With DFT-PBEsol, we obtain for interfacial N in the Mo(110)/Ta-TaN(0001) coincidence interface (Ta-terminated TaN, WC structure type) (one impurity atom per 1.05 nm², near-coincidence match of 15:14 surface cells, in-plane rotation 0.4°, misfit accommodated by straining TaN 1.4% and -0.7%) (remark: the same calculation in r2SCAN missed its lab check; an idealized interface, with no sites tried inside the TaN) a Rice-Wang change in the work of separation per solute atom (negative if embrittling) (solute on the TaN fracture surface) of -0.87 eV.
With DFT-PBEsol, we obtain for interstitial indium (In_i) diffusion in Si2N2O in Cmc2_1, orthorhombic (path: the lowest for long-range travel along one line, charge +1) (remark: not checked against measurements) a lowest principal value of the saddle's elastic dipole less the ground state's orientation average (positive if it expands the crystal) of -4.4 eV, a middle principal value of the saddle's elastic dipole less the ground state's orientation average (positive if it expands the crystal) of 0.1 eV and a highest principal value of the saddle's elastic dipole less the ground state's orientation average (positive if it expands the crystal) of 7.7 eV.
Calculations on the point defect K_Ga in alpha-GaN (overall spin moment 2 μB when the defect charge is 0, 1 μB when it is -1) with DD-r²SCAN (remark: the spin is unsure; from an extrapolated curve; such barriers missed their lab check, and real ones can be far lower) yield a classical capture barrier from the configuration-coordinate curves (electron capture at charge 0) of 0.88 eV and a classical capture barrier from the configuration-coordinate curves (hole capture at charge -1) of 0.34 eV.
With DFT-r2SCAN, we obtain for vacancy-mediated aluminum diffusion in NiSi in Pnma, orthorhombic (Si sublattice, paired with V_Si, lattice parameters b < a < c) (remark: not checked against measurements) a solute-vacancy binding energy (positive if they attract) of -0.06 eV.
Calculations on a Cl atom (in Cl4W; bonded to W) of the adsorbed product of the step WCl5 → WCl4* + Cl* on adsorbate-free Ru (0001) facet (surface concentration Γ = 0.99 nm⁻²) with r²SCAN+rVV10 (remark: the product may have lower forms) yield a bond length Cl-W of 2.29 Å and a height above the adsorbate-free surface's top heavy atom of 3.7 Å.
Calculations on RuAl in Pm-3m, cubic ((110) equi-biaxial tensile straining with free Poisson relaxation perpendicular to the plane) with DFT-r2SCAN (remark: not checked against measurements; run without spin, though a magnetic state lies lower at the highest stress; in r2SCAN an instability sets in before the peak) yield an ideal biaxial strength (first peak of the true stress) of 24.2 GPa, an engineering biaxial strain at the peak stress of 11.1 % and a ratio of the ideal strength to the biaxial modulus of 0.057.
With optB88-vdW//rev-vdW-DF2, we obtain for Al(CH3CH(CH2)CH3)F2 adsorbed on Al/Ir-terminated IrAl(110) (remark: the same calculation in rev-vdW-DF2 missed its lab check) an adsorption energy (negative if bound) of -2.35 eV and a formation energy (against Al(s), CH4(g), HF(g) and H2(g)) of -2.77 eV.
With RPBE, we obtain for the Σ31 (651)[-111] symmetric tilt grain boundary in CsCl-type NiAl (remark: not checked against measurements; a lower structure may exist; may depend on the cell's size) a grain boundary energy of 0.976 J/m².